{"compound": "CH₃CH(CH₃)C(CH₃)CH₃(ads) → CH₃C(CH₃)C(CH₃)CH₃(ads) + H(ads) on the Ru(0001) surface", "method": "harmonic transition-state theory on RPBE//rev-vdW-DF2", "remark": "no saddle, as the path falls straight to the products", "base-10 logarithm of the forward reaction rate constant in s⁻¹ at 200 °C": 11.8, "base-10 logarithm of the forward reaction rate constant in s⁻¹ at 300 °C": 12.1, "base-10 logarithm of the forward reaction rate constant in s⁻¹ at 400 °C": 12.4, "log10 of the reverse rate coefficient in s⁻¹ per surface site at 300 °C, for unit coverages of the reacting species": 8.2}
{"compound": "the reaction MoH(Cp)* → MoH* + (Cp)* on Mo(111)", "method": "harmonic transition-state theory on rev-vdW-DF2", "remark": "this method missed its lab check on barriers", "base-10 logarithm of the forward reaction rate constant in s⁻¹ at 200 °C": 3.1, "base-10 logarithm of the forward reaction rate constant in s⁻¹ at 300 °C": 4.7, "base-10 logarithm of the forward reaction rate constant in s⁻¹ at 400 °C": 5.9, "log10 of the reverse rate coefficient in s⁻¹ per surface site at 300 °C, for unit coverages of the reacting species": 7.2}
{"compound": "surface reaction Al(CH₃)₂ClF* + IrF₅* ⟶ Ir(CH₃)F₅* + Al(CH₃)ClF* on the Al/Ir-terminated IrAl(110) slab", "method": "harmonic transition-state theory on optB88-vdW//rev-vdW-DF2", "remark": "the same calculation in rev-vdW-DF2 missed its lab check on barriers; only an estimate, as no saddle converged", "log10 k_fwd (s⁻¹ per site, unit coverages) at 200 °C": -2.3, "log10 k_fwd (s⁻¹ per site, unit coverages) at 300 °C": 0.6, "log10 k_fwd (s⁻¹ per site, unit coverages) at 400 °C": 2.7, "log10 of the reverse rate coefficient in s⁻¹ per surface site at 300 °C, for unit coverages of the reacting species": 3.4}
{"compound": "the reaction CH3OH* → CH2OH* + H* on Ir(111) precovered with 13.6 F per nm²", "system": "1.03 nm² cell", "method": "harmonic transition-state theory on optB88-vdW//rev-vdW-DF2", "remark": "the same calculation in rev-vdW-DF2 missed its lab check on clean surfaces' barriers", "base-10 logarithm of the forward reaction rate constant in s⁻¹ at 200 °C": 5.0, "base-10 logarithm of the forward reaction rate constant in s⁻¹ at 300 °C": 6.3, "base-10 logarithm of the forward reaction rate constant in s⁻¹ at 400 °C": 7.2, "log10 of the reverse rate coefficient in s⁻¹ per surface site at 300 °C, for unit coverages of the reacting species": 7.4}
{"compound": "SiF₃I* → SiF₂I* + F* on the Si-terminated C54-TiSi₂(111) surface", "method": "harmonic transition-state theory on r2SCAN+rVV10//rev-vdW-DF2", "remark": "the same calculation in rev-vdW-DF2 missed its lab check on barriers; a lower path, on which other bonds change too, may exist; only an estimate, as no saddle converged", "base-10 logarithm of the forward reaction rate constant in s⁻¹ at 200 °C": 3.0, "base-10 logarithm of the forward reaction rate constant in s⁻¹ at 300 °C": 4.6, "base-10 logarithm of the forward reaction rate constant in s⁻¹ at 400 °C": 5.7, "log10 of the reverse rate coefficient in s⁻¹ per surface site at 300 °C, for unit coverages of the reacting species": 2.3, "log₁₀ of the surface reaction probability per collision from the gas phase at 300 °C": -9.0}
{"compound": "*CH₃C(CH₂)CH₃ → *CH₃C(CH₂)CH₂ + *H on the Al/Sc-terminated Al₃Sc(111) facet", "method": "harmonic transition-state theory on r2SCAN+rVV10//rev-vdW-DF2", "remark": "the same calculation in rev-vdW-DF2 missed its lab check on barriers", "base-10 logarithm of the forward reaction rate constant in s⁻¹ at 200 °C": 7.8, "base-10 logarithm of the forward reaction rate constant in s⁻¹ at 300 °C": 8.4, "base-10 logarithm of the forward reaction rate constant in s⁻¹ at 400 °C": 8.9, "log10 of the reverse rate coefficient in s⁻¹ per surface site at 300 °C, for unit coverages of the reacting species": 6.5, "log₁₀ of the surface reaction probability per collision from the gas phase at 300 °C": -2.0}
{"compound": "the reaction Co(CO)4* → Co(CO)3* + CO* on Si-terminated CoSi2(111) precovered with 3.6 CO per nm²", "system": "1.12 nm² cell", "method": "harmonic transition-state theory on r2SCAN+rVV10//rev-vdW-DF2", "remark": "the same calculation in rev-vdW-DF2 missed its lab check on clean surfaces' barriers; the barrier may be far too high, as the top wasn't joined to the reactant; no saddle, as the path falls straight to the products; may be too fast, as any rise to the separated fragments isn't counted", "base-10 logarithm of the forward reaction rate constant in s⁻¹ at 200 °C": 8.7, "base-10 logarithm of the forward reaction rate constant in s⁻¹ at 300 °C": 9.4, "base-10 logarithm of the forward reaction rate constant in s⁻¹ at 400 °C": 10.0, "log10 of the reactive sticking probability at 300 °C, assuming no blocking by the layer": 0.0}
{"compound": "the reaction CCCC* → CCC* + C* on Al-terminated RuAl(100)", "method": "harmonic transition-state theory on RPBE//rev-vdW-DF2", "base-10 logarithm of the forward reaction rate constant in s⁻¹ at 200 °C": -8.1, "base-10 logarithm of the forward reaction rate constant in s⁻¹ at 300 °C": -4.4, "base-10 logarithm of the forward reaction rate constant in s⁻¹ at 400 °C": -1.8, "log10 of the reverse rate coefficient in s⁻¹ per surface site at 300 °C, for unit coverages of the reacting species": 3.8}
{"compound": "reaction cyclo[CH(SiI3)CHCHCHCH]* → cyclo[CH(SiI2)CHCHCHCH]* + I* on Si-terminated hexagonal MoSi2(10-11)", "method": "harmonic transition-state theory on r2SCAN+rVV10//rev-vdW-DF2", "remark": "the same calculation in rev-vdW-DF2 missed its lab check on barriers", "base-10 logarithm of the forward reaction rate constant in s⁻¹ at 200 °C": 5.9, "base-10 logarithm of the forward reaction rate constant in s⁻¹ at 300 °C": 7.1, "base-10 logarithm of the forward reaction rate constant in s⁻¹ at 400 °C": 7.9, "log₁₀ of the surface reaction probability per collision from the gas phase at 300 °C": 0.0}
{"compound": "the reaction C2H6* → 2 CH3* on Rh(111)", "method": "harmonic transition-state theory on RPBE//rev-vdW-DF2", "remark": "the reactant is unbound in this method, so this means little", "base-10 logarithm of the forward reaction rate constant in s⁻¹ at 200 °C": -12.0, "base-10 logarithm of the forward reaction rate constant in s⁻¹ at 300 °C": -8.0, "base-10 logarithm of the forward reaction rate constant in s⁻¹ at 400 °C": -5.1}
{"compound": "*BBB → *B2 + *B on the Ni/Si-terminated NiSi(111) facet", "method": "harmonic transition-state theory on optB88-vdW//rev-vdW-DF2", "remark": "the same calculation in rev-vdW-DF2 missed its lab check on barriers; the surface itself rearranges; the saddle has no imaginary mode on a rigid slab; the barrier may be too low, as DFT didn't follow the whole path", "base-10 logarithm of the forward reaction rate constant in s⁻¹ at 200 °C": 4.4, "base-10 logarithm of the forward reaction rate constant in s⁻¹ at 300 °C": 5.9, "base-10 logarithm of the forward reaction rate constant in s⁻¹ at 400 °C": 7.0}
{"compound": "splitting of surface-bound MoO₂NCl into surface-bound MoO₂N and one chlorine adatom on the (001) face of beta-Mo₂N terminated by molybdenum and nitrogen", "method": "harmonic transition-state theory on optB88-vdW//rev-vdW-DF2", "remark": "the same calculation in rev-vdW-DF2 missed its lab check on barriers", "base-10 logarithm of the forward reaction rate constant in s⁻¹ at 200 °C": 11.6, "base-10 logarithm of the forward reaction rate constant in s⁻¹ at 300 °C": 11.8, "base-10 logarithm of the forward reaction rate constant in s⁻¹ at 400 °C": 12.0, "log10 of the reverse rate coefficient in s⁻¹ per surface site at 300 °C, for unit coverages of the reacting species": 9.6}
{"compound": "surface reaction SiF(ads) → F(ads) + Si(ads) on W(110)", "method": "harmonic transition-state theory on r2SCAN+rVV10//rev-vdW-DF2", "remark": "the same calculation in rev-vdW-DF2 missed its lab check on barriers", "base-10 logarithm of the forward reaction rate constant in s⁻¹ at 200 °C": 0.9, "base-10 logarithm of the forward reaction rate constant in s⁻¹ at 300 °C": 2.9, "base-10 logarithm of the forward reaction rate constant in s⁻¹ at 400 °C": 4.4, "log10 of the reverse rate coefficient in s⁻¹ per surface site at 300 °C, for unit coverages of the reacting species": 5.5}
{"compound": "RuH₂(PF₃)* → RuH₂* + PF₃* step on ruthenium/silicon-terminated CsCl-type RuSi(110)", "method": "harmonic transition-state theory on optB88-vdW//rev-vdW-DF2", "remark": "the same calculation in rev-vdW-DF2 missed its lab check on barriers; no saddle was found on the path", "base-10 logarithm of the forward reaction rate constant in s⁻¹ at 200 °C": 6.8, "base-10 logarithm of the forward reaction rate constant in s⁻¹ at 300 °C": 8.0, "base-10 logarithm of the forward reaction rate constant in s⁻¹ at 400 °C": 8.9, "log10 of the reverse rate coefficient in s⁻¹ per surface site at 300 °C, for unit coverages of the reacting species": 9.4}
{"compound": "reaction AlH3(N(CH3)3)* → AlH3* + N(CH3)3* on Al/Ni-terminated NiAl(110) precovered with 1.2 acac per nm²", "system": "1.64 nm² cell, acac: acetylacetonate", "method": "harmonic transition-state theory on RPBE//rev-vdW-DF2", "remark": "only an estimate, as no saddle converged; may be too fast, as any rise to the separated fragments isn't counted", "base-10 logarithm of the forward reaction rate constant in s⁻¹ at 200 °C": 8.6, "base-10 logarithm of the forward reaction rate constant in s⁻¹ at 300 °C": 9.5, "base-10 logarithm of the forward reaction rate constant in s⁻¹ at 400 °C": 10.1, "log10 of the reactive sticking probability at 300 °C, assuming no blocking by the layer": -0.4}
{"compound": "*SiHI₃ → *SiHI₂ + *I on the Co/Si-terminated CoSi(100) facet", "method": "harmonic transition-state theory on rev-vdW-DF2", "remark": "this method missed its lab check on barriers; an adsorbate has partly split; the barrier may be too low, as DFT didn't follow the whole path; it probably has a faster way to split", "base-10 logarithm of the forward reaction rate constant in s⁻¹ at 200 °C": 9.7, "base-10 logarithm of the forward reaction rate constant in s⁻¹ at 300 °C": 10.2, "base-10 logarithm of the forward reaction rate constant in s⁻¹ at 400 °C": 10.5}
{"compound": "dissociation of adsorbed Zn(C₂H₅)(acac) into adsorbed Zn(C₂H₅) and adsorbed acetylacetonate on the (111) surface of Cu", "system": "acac: acetylacetonate", "method": "harmonic transition-state theory on rev-vdW-DF2", "remark": "this method missed its lab check on barriers", "base-10 logarithm of the forward reaction rate constant in s⁻¹ at 200 °C": 9.9, "base-10 logarithm of the forward reaction rate constant in s⁻¹ at 300 °C": 10.4, "base-10 logarithm of the forward reaction rate constant in s⁻¹ at 400 °C": 10.8, "log10 of the reverse rate coefficient in s⁻¹ per surface site at 300 °C, for unit coverages of the reacting species": 12.1, "log₁₀ of the surface reaction probability per collision from the gas phase at 300 °C": 0.0}
{"compound": "splitting of SiH₃SiH* into SiH₃* and SiH* on the NiSi₂(111) surface with silicon as the outermost layer", "method": "harmonic transition-state theory on RPBE//rev-vdW-DF2", "base-10 logarithm of the forward reaction rate constant in s⁻¹ at 200 °C": 9.4, "base-10 logarithm of the forward reaction rate constant in s⁻¹ at 300 °C": 10.0, "base-10 logarithm of the forward reaction rate constant in s⁻¹ at 400 °C": 10.4, "log10 of the reverse rate coefficient in s⁻¹ per surface site at 300 °C, for unit coverages of the reacting species": 7.8}
{"compound": "reaction Rh(acac)2* + H* → Rh(acac)* + Hacac* on Si-terminated MnP-type RhSi(011) (axes b < a < c)", "system": "Hacac: acetylacetone (enol), acac: acetylacetonate", "method": "harmonic transition-state theory on optB88-vdW//rev-vdW-DF2", "remark": "the same calculation in rev-vdW-DF2 missed its lab check on barriers", "log10 k_fwd (s⁻¹ per site, unit coverages) at 200 °C": -0.8, "log10 k_fwd (s⁻¹ per site, unit coverages) at 300 °C": 1.6, "log10 k_fwd (s⁻¹ per site, unit coverages) at 400 °C": 3.3, "log10 of the reverse rate coefficient in s⁻¹ per surface site at 300 °C, for unit coverages of the reacting species": 2.4}
{"compound": "reaction Al(N(CH3)2)2Cl* → Al(N(CH3)2)Cl* + N(CH3)2* on Al-terminated θ-CuAl2(001)", "method": "harmonic transition-state theory on RPBE//rev-vdW-DF2", "base-10 logarithm of the forward reaction rate constant in s⁻¹ at 200 °C": 9.0, "base-10 logarithm of the forward reaction rate constant in s⁻¹ at 300 °C": 9.8, "base-10 logarithm of the forward reaction rate constant in s⁻¹ at 400 °C": 10.4, "log10 of the reverse rate coefficient in s⁻¹ per surface site at 300 °C, for unit coverages of the reacting species": 9.3, "log₁₀ of the surface reaction probability per collision from the gas phase at 300 °C": -0.1}
{"compound": "the reaction Al(CH3)F2* → AlF2* + CH3* on Al/Co-terminated CoAl(110)", "method": "harmonic transition-state theory on r2SCAN+rVV10//rev-vdW-DF2", "remark": "the same calculation in rev-vdW-DF2 missed its lab check on barriers; no saddle, as the path falls straight to the products; the slab's lower magnetic state isn't used", "base-10 logarithm of the forward reaction rate constant in s⁻¹ at 200 °C": 11.4, "base-10 logarithm of the forward reaction rate constant in s⁻¹ at 300 °C": 11.4, "base-10 logarithm of the forward reaction rate constant in s⁻¹ at 400 °C": 11.5, "log10 of the reverse rate coefficient in s⁻¹ per surface site at 300 °C, for unit coverages of the reacting species": 7.3, "log₁₀ of the surface reaction probability per collision from the gas phase at 300 °C": 0.0}